Ti2AuC [R-3m] by DFT-PBEsol → cell volume per atom 13.5 Å³/atom
TaHfSi [Fmmm] by PET-OMAD-S (machine-learned potential) → cell volume per atom 16.9 Å³/atom
Hf4CB3 [Pm-3m] by SevenNet-l3i5 (machine-learned potential) → cell volume per atom 13.7 Å³/atom
PbTi4O9 [C2] by DFT-HSE06 → cell volume per atom 13.8 Å³/atom
Ta6MoRh [Cmmm] by HISS → cell volume per atom 16.9 Å³/atom
InAl2PAs2 [I-4m2] by DFT-PBEsol → cell volume per atom 23.6 Å³/atom
HgGeS [P3m1], +2.4% biaxial strain in the (0001) plane by rVV10 → cell volume per atom 26.7 Å³/atom
BaPt2As [I-42d], pressurized to 1 GPa by DFT-r2SCAN → cell volume per atom 27.3 Å³/atom